Computed values

Task: estimate the r2SCAN+rVV10 result for an N atom (bonded to 2 C and Hf, and to Ti of the surface; one of 2 alike) of intact adsorbed Hf(NEtMe)4 on TiSi$_2$(001) (Strukturbericht C54, clean surface) (at a coverage of 0.64/nm²) (remark: the thin slab distorts; the surface is metastable, as it has a lower form).
Answer: distance from N to its nearest bonded C neighbour 1.48 Å, length of the longest nitrogen–carbon bond 1.49 Å, internuclear distance of the nitrogen-hafnium bond 2.35 Å, N–Ti(surf) bond length 2.13 Å and perpendicular height above the outermost heavy atom of the adsorbate-free substrate 2.3 Å

Task: estimate the r2SCAN+rVV10 result for an N atom (in C4H12N2Ti; bonded to 2 C and Ti) of the adsorbed product of the step Ti(NMe2)3* → Ti(NMe2)2* + NMe2* (earlier: Ti(NMe2)4 dissociates at its bond to NMe2) on bare (110)-oriented tungsten surface (at a coverage of 0.88/nm²) (remark: the product may have lower forms).
Answer: distance from N to its nearest bonded C neighbour 1.44 Å, length of the longest nitrogen–carbon bond 1.45 Å, internuclear distance of the nitrogen-titanium bond 1.94 Å and perpendicular height above the outermost heavy atom of the adsorbate-free substrate 3.9 Å

Task: estimate the r2SCAN+rVV10 result for an N atom (in C3H8N; bonded to 2 C, and to 2 Mo of the surface) of reacted Zr(NEtMe)4 (split into C9H24N3Zr (on Mo and O) and C3H8N (on Mo)) on O-covered Mo(110) (0.50 ML, threefold sites, 2×1) (at a coverage of 0.55/nm²) (remark: other products may be lower).
Answer: distance from N to its nearest bonded C neighbour 1.46 Å, length of the longest nitrogen–carbon bond 1.48 Å, shortest N–Mo bond length to the surface 2.12 Å, maximum N–Mo bond distance to the substrate 2.24 Å and perpendicular height above the outermost heavy atom of the adsorbate-free substrate 0.7 Å

Task: estimate the r2SCAN+rVV10 result for an N atom (bonded to 2 C and Hf, and to In of the surface) of intact adsorbed HfCp(NMe2)3 on bare InP(110) (coverage 0.68 per nm²).
Answer: distance from N to its nearest bonded C neighbour 1.47 Å, length of the longest nitrogen–carbon bond 1.48 Å, internuclear distance of the nitrogen-hafnium bond 2.22 Å, N–In(surf) bond length 2.30 Å and perpendicular height above the outermost heavy atom of the adsorbate-free substrate 1.8 Å